- NaHg4SbTe3 in P-43m: r2SCAN+rVV10 density 7.55 g/cm³, energy above competing phases 43 meV/atom, cohesive energy 1.83 eV/atom, states at Fermi level 0.01 per eV per atom
- Ta5Te in P4/mmm, spin-paired calculation: DFT (r2SCAN) density 11.40 g/cm³, cohesive energy 6.97 eV/atom, states at Fermi level 0.682 per eV per atom
- RhAg2SiSe5 in Pnma: r2SCAN+rVV10 density 5.99 g/cm³, energy above competing phases 49 meV/atom, cohesive energy 3.74 eV/atom
- Al2BaGe in Cmcm: DFT (r2SCAN) density 4.30 g/cm³, energy above competing phases 116 meV/atom, cohesive energy 3.62 eV/atom, states at Fermi level 0.37 per eV per atom
- SnCaN2 in R-3m: DFT (r2SCAN) density 5.94 g/cm³, energy above competing phases -85 meV/atom, cohesive energy 4.33 eV/atom
- In5Tl6AuCs8 in R-3: r2SCAN+rVV10 density 5.90 g/cm³, energy above competing phases 19 meV/atom, cohesive energy 2.14 eV/atom
- PtO5Se in P-1: r2SCAN+rVV10 density 7.08 g/cm³, energy above competing phases 130 meV/atom, cohesive energy 3.81 eV/atom
- LiSiBO4 in Pc: DFT (r2SCAN) density 2.77 g/cm³, energy above competing phases -6 meV/atom, cohesive energy 6.17 eV/atom
- Se4Br2 in C2: r2SCAN+rVV10 density 4.54 g/cm³, energy above competing phases 15 meV/atom, cohesive energy 2.34 eV/atom
- SnCu4Te4 in P-1: r2SCAN+rVV10 density 6.59 g/cm³, energy above competing phases 39 meV/atom, cohesive energy 3.43 eV/atom, states at Fermi level 0.29 per eV per atom
- PbTi11N11 in P4/nmm: DFT (r2SCAN) density 5.89 g/cm³, energy above competing phases 64 meV/atom, cohesive energy 6.45 eV/atom, states at Fermi level 0.40 per eV per atom
- Ti15LaO24 in R-3: r2SCAN+U density 4.53 g/cm³, energy above competing phases 41 meV/atom
- Ag2ZnSnS3 in I-42m: r2SCAN+rVV10 density 5.62 g/cm³, energy above competing phases 61 meV/atom, cohesive energy 3.40 eV/atom, states at Fermi level 0.24 per eV per atom
- BeMn3Nb2 in R-3m: DFT (PBEsol) density 8.09 g/cm³, energy above competing phases 10 meV/atom, states at Fermi level 1.10 per eV per atom
- zircon-type CrNdO4: r2SCAN+U density 5.02 g/cm³, energy above competing phases -3 meV/atom
- AgNbSiS4 in P4122: r2SCAN+rVV10 density 4.47 g/cm³, energy above competing phases 259 meV/atom, cohesive energy 4.47 eV/atom, states at Fermi level 0.09 per eV per atom